## ordered Sc0.5Al0.5N (space group R3m, #160), +2% (0001) biaxial strain
DFT (PBEsol) results
minimum optical phonon frequency ω_min at the Γ point (imaginary modes negative): 172.9 1/cm
average lattice thermal conductivity at room temperature: 60.98 W m-1 K-1
lattice thermal conductivity κ⊥ (normal to c) at room temperature: 69.06 W m-1 K-1
κL,c(300 K): 44.82 W m-1 K-1
mean phonon thermal conductivity κph at room temperature, excluding phonon-isotope scattering: 61.02 W m-1 K-1